Ba2GeTe4 [Ama2] by HSE06 -> cell volume per atom 40.0 Å³/atom
Sr14Sn3As12 [R3] by r²SCAN -> lattice thermal conductivity along the a axis at room temperature from the Boltzmann transport equation with r2SCAN 0.89 W m⁻¹ K⁻¹, lattice contribution to the thermal conductivity along b at room temperature (Boltzmann transport, r2SCAN meta-GGA) 0.89 W m⁻¹ K⁻¹, lattice thermal conductivity along the c axis at room temperature (BTE, r2SCAN) 0.85 W m⁻¹ K⁻¹, phonon mean free path at 50% cumulative lattice thermal conductivity at room temperature (BTE, r2SCAN) 22.8 nm, mean κ_lat at room temperature with no phonon–isotope scattering (r2SCAN phonon BTE) 0.88 W m⁻¹ K⁻¹, fractional four-phonon contribution to the inverse lifetime of heat-carrying phonons at room temperature from Boltzmann transport theory at the r2SCAN level 6.6 %
Ni2FeSbO6 [R3] by HSE06, on the structure from r2SCAN+U -> ε_∞ 4.75
K2GeSi6O15 [Cc] by a fit to the RPA's screening (on r2SCAN's bands) -> screening parameter μ 1.38 Å⁻¹
Li5YS4 [Immm] by harmonic phonons in HSE06 (as a correction to r2SCAN's) -> HSE06-calculated single-axis √⟨u²⟩ of Li at T = 298 K 0.139 Å, mean vibration frequency ⟨ω⟩ of lithium atoms at the HSE06 level 308 cm-1
Ti2Nb3 [I4/mmm] by PBEsol -> magnetic moment 0.00 Bohr magnetons per atom
Sr3MgSi8 [R32] by r²SCAN -> magnetic moment 0.00 Bohr magnetons per atom
ZrS [P4/nmm] by r2SCAN, from the optical spectrum -> Drude plasma frequency 5.85 eV
CaNi3 [R-3m] by r²SCAN -> energy width of the hyperbolic regime 0.00 eV, C* value in CIELAB colour space 5, perceptual lightness L* 81, a* (CIE 1976 L*a*b*) 0.00, CIE b* 5, plasma energy (minimum over polarisation directions) 2.73 eV
LaAsO3 [P21/m] by HSE06 -> calculated electronic band gap 3.97 eV
LaZn3As3 [Pnma] by AMSET without the carriers' screening of phonons (r2SCAN's bands fitted to HSE06's, with spin-orbit coupling) -> μ_n at 600 K from AMSET 61 cm2/V·s, maximum n-type power factor at 600 K (AMSET) 12.3 μW/(cm K²), n-type Seebeck coefficient S (10¹⁹ cm⁻³, 600 K, AMSET) -291 μV K⁻¹, maximum figure of merit zT under electron doping at 600 K using an assumed lattice thermal conductivity 0.52, μ_e (AMSET, 600 K, second-best axis) 73 cm2/V·s, Fröhlich scattering rate for electrons in the pristine material at 600 K 88.9 per ps
CuCd2GaTe4 [I-4], (103) surface by r2SCAN+rVV10 -> surface energy γ 0.52 J m-2
ordered Cd0.8Zn0.2Se [R3m] by derived from AMSET without the carriers' screening of phonons (r2SCAN's bands fitted to HSE06's, with spin-orbit coupling), and from the phonons' Boltzmann equation (r2SCAN+rVV10) -> n-type zT_max at 600 K with κ_lat extrapolated from 300 K 0.133
B2 CdO by HSE06 with spin-orbit coupling -> k-space distance between the Weyl points nearest E_F (HSE06) 0.00 Å⁻¹, log₁₀ of the HSE06 free-electron density n (cm⁻³) at room temperature 19.5
SrCu2O2 [I41/amd], (1 0 0) surface plane by r2SCAN+U -> surface energy γ 0.72 J m-2
ordered In0.75Al0.25P [P-43m] by r²SCAN -> mass density 4.23 g/cc, energy relative to competing phases 9 meV per atom, energy of cohesion 3.50 eV per atom
V5O12 [P21/c] by r2SCAN+U -> cell volume per atom 14.7 Å³/atom
SrCu [P63/mmc] by PBEsol -> ρ_ph(300 K) along the most conductive axis 10.83 μΩ cm, electrical resistivity anisotropy ratio (max/min) 1.28, phonon-limited electrical resistivity at 77 K from the Ziman formula 2.48 μΩ cm, phonon-limited TCR at room temperature 0.348 % per K, Drude transport lifetime τ_tr at room temperature 27.9 fs, PBEsol plasma energy 3.72 eV
SrCu9Ge4 [I4/mcm] by r²SCAN -> calculated electronic band gap 0.00 eV
hexagonal La2O3 [P-3m1], (01-12) surface plane by r2SCAN+rVV10 -> surface energy γ 1.08 J m-2
BeB2C2 [Pmmn] by Boltzmann equation in r2SCAN -> coherence fraction κ_C/(κ_P + κ_C) at room temperature from r2SCAN BTE calculations 0.49 %, lattice thermal conductivity anisotropy ratio κ_max/κ_min at room temperature (BTE, r2SCAN) 3.84, r2SCAN BTE phonon thermal conductivity κ_ph in the direction of poorest heat conduction at room temperature 42.71 W m⁻¹ K⁻¹, mean phonon Γ/ω at room temperature (r2SCAN BTE) 0.43 %, avg. lattice thermal conductivity (LTC) at room temperature with the r2SCAN meta-GGA 122.17 W m⁻¹ K⁻¹
MgMn2Ga2O8 [Imm2] by r2SCAN+U -> shear modulus 72 GPa, E 185 GPa
ordered Mg0.75Cd0.25S [P-43m] by TASK -> calculated E_g^dir − E_g (TASK) 0.00 eV
AgGaSiO4 [R3c] by PBEsol, for one domain at 0 K -> abs(d_33) 6.1 pC/N